Computed values

formula & symmetry & method & result \\
\hline
Mo2O3 & R-3c & r2SCAN meta-GGA & density of states within about 0.4 eV of the Fermi level 0.160 states/eV per atom \\
InAl$_2$Co$_6$Zr$_3$ & Immm & HISS & density of states within about 0.4 eV of the Fermi level 0.313 states/eV per atom; spin polarisation near the Fermi level -30.44 %; largest spin moment on one atom 1.879 μB \\